PBE0-D3(BJ)/SMD//B3LYP-D4 gives the corner-site Si(OH)-Si bond of a Si10 cluster model of H-terminated Si(111), oxidized in water by a H2O2 + HCl mixture (cluster + 3 explicit waters, 1 mol dm⁻³ etchant as a preassociated complex, competing non-lowest path, single-step oxidation) (remark: this method missed its lab check) a Δ‡G at 25 °C (greatest increase from the reactants or any preceding local minimum) of 115.2 kJ mol⁻¹.
DFT-r2SCAN gives vacancy-trapped hydrogen in Ta (elemental tantalum) (P42/mnm, tetragonal) (lowest-energy Ta site, H coordinated by 4 Ta) (remark: rough, from a coarse k-mesh) a relaxation volume ΔV_rel of -8.3 Å3.